Computed values

slab model of the orthorhombic Pca21 HfO2 (011) surface (free-standing, 8 cation layers), c-axis polarization, 3 NH3 added to each side of the slab, in-plane cell area 37 Å² by LDA on r²SCAN+rVV10 geometries (remark: not checked against measurements; includes the effect of the field from its faces' net charge) => surface excess energy per unit area relative to the parent crystal and gaseous NH3 at 0 K, averaged over both sides 0.188 J/m^2, energy with respect to the bulk monoclinic (P21/c) phase and isolated NH3 at 0 K 103.1 meV per cation
unsupported 6-cation-layer ZrO2 (001) slab cleaved from the tetragonal P42/nmc phase, hkl in the 3.6 × 3.6 × 5.2 Å cell setting, 1 H2O/26 Å² adsorbed on each face by r²SCAN on r²SCAN+rVV10 geometries (remark: not checked against measurements; the film left that phase as it relaxed, and what it became depends on the search) => surface excess energy per unit area relative to the parent crystal and gaseous H2O at 0 K, averaged over both sides 0.261 J/m^2, energy with respect to the bulk monoclinic (P21/c) phase and isolated H2O at 0 K 150.0 meV per cation